Ar diffusion along the Σ5 (310)[001] symmetric tilt grain boundary in fcc Rh | RPBE (remark: the same calculation in r2SCAN missed its lab check) | energy of the substitutional Ar above the most stable state of Ar there: 0.15 eV | energy of the pair of substitutional Ar and a vacancy on Rh sites above the most stable state of Ar there: 0.00 eV | energy of the Ar interstitial or interstitialcy above the most stable state of Ar there: 0.95 eV